First-principles data

Q: What does r2SCAN meta-GGA give for Pd4CuGaP (space group P4/mmm, no. 123)?
A: The formation energy is -0.49 eV/atom.

Q: What does r2SCANh give for Zn15NiO16 (space group Cm)?
A: The formation energy is -1.63 eV/atom.

Task: estimate the r2SCAN+rVV10 result for ordered MgSnAs0.5P1.5 (space group C2, no. 5).
Answer: formation energy -0.40 eV/atom

Task: estimate the r2SCAN meta-GGA result for ZrNb5C6 (space group C2/m, no. 12).
Answer: formation energy -0.70 eV/atom